DFT results

With HISS, we obtain for V_O near the m-HfO2(001)/a-SiO2 interface (0.8 Å into the monoclinic HfO2 from interface 2, at a site bonded to 2 Hf, Fermi level at the VBM of monoclinic HfO2, against O2 molecules) (remark: one site in one model; not checked against measurements) a ΔH_f (q = +2) of -2.39 eV, a ΔH_f (q = +1) of 1.83 eV, a ΔH_f (q = 0) of 6.69 eV, a ΔH_f (q = -1) of 12.81 eV and a ΔH_f (q = -2) of 19.51 eV.
With hybrid DFT (HSE06), we obtain for three-coordinate N bonded to three C atoms in place of a dangling-bond Si near the boundary between SiO2 and the ±(0001) faces of 4H-SiC (0.8 Å from the SiO2/4H-SiC(0001) Si-face interface (interface 1), on the 4H-SiC side) (remark: one site in one model) a total spin magnetic moment (q = +1) of 1 μ_B, a shortest interatomic distance from the N atom to a bonded neighbour, C, charge state +1 of 1.528 Å, an atomic charge of N in the intrinsic atomic orbital basis, charge state +1 of 0.00 e and a maximum on-site spin moment from Hirshfeld partitioning, on N, charge state +1 of 0.45 μ_B.
Calculations on WCl_ads + H_ads -> W_ads + HCl_ads on t-WSi2(112) (Si-terminated) with optB88-vdW//rev-vdW-DF2 (remark: the same calculation in rev-vdW-DF2 missed its lab check; only an estimate, as no saddle converged) yield an E_a relative to separately adsorbed reactants of 2.83 eV.
With HSE06 band edges on the r²SCAN+rVV10 line-up, we obtain for a short-circuited metal-ferroelectric-metal capacitor of P4mm PbZr0.5Ti0.5O3(001) with IrO2-terminated SrIrO3(001) as the metal (17 cation planes thick, ending in PbO, ordered alloy, cubic perovskite SrIrO3 strained to fit the film, abrupt single-domain model) (remark: this method missed its lab check; sensitive to spin) an E_C − E_F at the interface that the polarisation points away from of 2.29 eV, a φ_Bn at the interface where P points from the film into the electrode of 1.08 eV, a p-type Schottky barrier with polarisation pointing away from the interface of 1.26 eV and a Schottky barrier for holes Φ_Bp (P toward the contact) of 2.47 eV.
With PBEsol + dilute-defect thermodynamics, we obtain for Si vacancy in MoSi2 [I4/mmm] (remark: not checked against measurements; may not be converged with the cell's size) an effective E_f of the defect in stoichiometric material at low T of 2.43 eV.
With RPBE//r²SCAN+rVV10, we obtain for the etch step (*O)3SiCl + HF(g) + H2O(g) → (*O)2SiClF + *OH + H2O(g) (HF breaking the Si-O back bond, with H2O as the proton's relay) on (101) surface of α-cristobalite SiO2 with a single-silanol density of 4.9 nm⁻² (1.63 nm² slab model) (remark: not checked against measurements) a co-adsorption energy of the two reactant molecules (negative if bound) of -0.79 eV, a ΔE_rxn with reactants and products at infinite separation of 0.57 eV, a reaction energy ΔE at the most favourable site found (isolated reactants to isolated products) of -0.01 eV and an energy of the adsorbed products relative to the separated reactants of 0.49 eV.
Calculations on slip by 1/2[1-10] on (111) in cubic SeZn [No. 216] (shuffle-type slip, interplanar direction extended by 3%, energy counted with the work against the fixed normal stress) with LDA on r²SCAN geometries (remark: not checked against measurements) yield an unstable SFE with both in-plane and out-of-plane relaxation of 791 mJ/m².
Calculations on the gas-phase dissociative ionization e⁻ + CF3OCHF2 → CF3OCHF⁺ + F + 2 e⁻ (parent molecule: difluoromethyl trifluoromethyl ether) with CCSD(T)//ωB97X-D3(BJ) yield a thermochemical reaction threshold ΔE(0 K) of 13.15 eV.